Simulation summary

Task: estimate the PBE0-D3(BJ)//ωB97X-D3(BJ) result for gaseous BClI2 (name: chlorodiiodoborane).
Answer: vertical ionization energy 9.29 eV

Q: What does DD-r2SCAN give for a missing Zn atom (v_Zn) in zincite (ZnO) (total magnetic moment 1 μB for q = -1 and 0 μB for q = -2) (remark: the carrier changes its orbital on the way; such barriers missed their lab check, and real ones can be far lower)?
A: The classical capture barrier from the configuration-coordinate curves (electron capture at charge -1) is 0.13 eV, the Marcus capture barrier (electron capture at charge -1) is 0.22 eV and the Marcus capture barrier (hole capture at charge -2) is 0.16 eV.